First-principles data

Calculations on silver bifluoride in P63/mmc, no. 194 (under biaxial strain of +1.6% in the (0001) plane) with HISS yield a computed minimum vertical band gap of 4.661 eV, an energy difference ΔE with respect to the unstrained lattice of 0.767 meV per atom and an average in-plane stress (σxx + σyy)/2 (tensile > 0) of 0.537 GPa.

With LDA, we obtain for IrSF in P3m1, no. 156 a mh* (harmonic average over directions) of 0.736 m_e.